Relaxed structures from a DFT study of the gas-phase ligand exchange Ru(acac)2(CO)2 + Al(CH3)2Cl → Ru(acac)Cl(CO)2 + Al(acac)(CH3)2; acac: acetylacetonate

They can include metastable forms and fragments. Learned potentials proposed many of the starting structures.

The products' complex (1 Al, 14 C, 1 Cl, 20 H, 6 O and 1 Ru atoms, singlet), relaxed in ωB97X-D3(BJ):
43
pbc="F F F"
Ru 1.097 -1.394 0.209
C 0.827 -1.337 -3.179
H 0.323 -2.172 -2.672
H 1.916 -1.458 -3.066
H 0.591 -1.347 -4.25
C 0.408 -0.043 -2.555
O 0.495 0.054 -1.246
C 0.003 1.006 -3.358
H -0.03 0.833 -4.433
C -0.248 2.322 -2.877
C -0.511 3.44 -3.849
H -1.582 3.695 -3.793
H 0.055 4.33 -3.539
H -0.261 3.171 -4.884
O -0.259 2.609 -1.656
C -1.817 0.493 2.821
H -2.708 0.403 2.183
H -2.093 0.302 3.865
H -1.445 1.523 2.718
C -0.77 -0.468 2.335
O -0.306 -0.235 1.158
C -0.366 -1.529 3.139
H -0.865 -1.618 4.104
C 0.602 -2.523 2.848
C 0.807 -3.635 3.846
H 0.21 -4.499 3.513
H 0.482 -3.353 4.856
H 1.863 -3.939 3.855
O 1.332 -2.607 1.817
C 2.274 -2.524 -0.719
O 2.982 -3.252 -1.238
C 2.523 -0.29 0.794
O 3.404 0.335 1.157
Al -0.48 1.365 -0.183
C 0.613 2.496 1.01
H 1.594 2.698 0.544
H 0.134 3.485 1.122
H 0.812 2.109 2.023
C -2.416 1.12 -0.448
H -2.679 1.218 -1.516
H -2.761 0.122 -0.133
H -3.021 1.873 0.088
Cl -0.731 -2.777 -0.411

The reactants' complex (1 Al, 14 C, 1 Cl, 20 H, 6 O and 1 Ru atoms, singlet), relaxed in ωB97X-D3(BJ):
43
pbc="F F F"
Ru 1.434 -0.172 -0.827
C 1.657 0.971 3.339
H 1.483 1.914 3.872
H 2.672 0.606 3.556
H 0.951 0.209 3.703
C 1.49 1.111 1.846
O 1.695 0.032 1.193
C 1.133 2.349 1.301
H 0.984 3.174 1.997
C 0.925 2.63 -0.064
C 0.516 4.016 -0.482
H 1.107 4.325 -1.357
H 0.63 4.747 0.329
H -0.543 3.973 -0.781
O 1.034 1.807 -1.029
C 1.466 -4.297 0.517
H 0.68 -4.997 0.189
H 2.397 -4.503 -0.025
H 1.619 -4.456 1.595
C 1.019 -2.879 0.272
O 1.726 -2.196 -0.508
C -0.151 -2.424 0.96
H -0.513 -3.069 1.761
C -0.881 -1.288 0.709
C -2.029 -0.928 1.604
H -1.835 0.067 2.032
H -2.963 -0.846 1.033
H -2.153 -1.667 2.405
O -0.625 -0.45 -0.286
C 3.247 0.114 -1.126
O 4.36 0.302 -1.284
C 1.191 -0.512 -2.68
O 1.126 -0.776 -3.784
Al -2.046 0.453 -1.26
C -1.417 1.122 -2.988
H -0.489 1.712 -2.977
H -2.22 1.801 -3.33
H -1.333 0.337 -3.758
C -3.48 -0.896 -1.393
H -3.125 -1.932 -1.246
H -3.903 -0.855 -2.412
H -4.321 -0.733 -0.698
Cl -2.515 2.102 0.084

An intermediate (1 Al, 14 C, 1 Cl, 20 H, 6 O and 1 Ru atoms, singlet), relaxed in ωB97X-D3(BJ):
43
pbc="F F F"
Ru -1.386 1.321 0.744
C 1.864 4.082 1.424
H 2.423 3.476 2.155
H 2.572 4.596 0.762
H 1.285 4.826 1.993
C 0.912 3.187 0.669
O 0.059 2.6 1.416
C 1.045 3.058 -0.719
H 1.844 3.627 -1.193
C 0.229 2.272 -1.565
C 0.528 2.223 -3.042
H -0.39 2.452 -3.603
H 1.328 2.914 -3.335
H 0.816 1.192 -3.3
O -0.76 1.574 -1.198
C 1.964 0.196 1.738
H 2.847 -0.3 2.159
H 1.5 0.845 2.494
H 2.273 0.84 0.9
C 0.95 -0.795 1.23
O -0.149 -0.379 0.769
C 1.246 -2.177 1.285
H 2.212 -2.474 1.693
C 0.34 -3.19 0.962
C 0.703 -4.628 1.227
H -0.054 -5.065 1.895
H 0.658 -5.186 0.278
H 1.7 -4.74 1.674
O -0.831 -3.018 0.468
C -1.944 0.973 2.512
O -2.267 0.751 3.58
C -2.606 2.721 0.573
O -3.344 3.582 0.455
Al -1.569 -2.044 -0.887
C -3.031 -3.182 -1.53
H -3.622 -2.688 -2.321
H -3.732 -3.454 -0.722
H -2.644 -4.125 -1.954
C -0.213 -1.469 -2.179
H 0.166 -2.347 -2.734
H -0.668 -0.792 -2.921
H 0.652 -0.95 -1.738
Cl -2.909 -0.304 -0.114
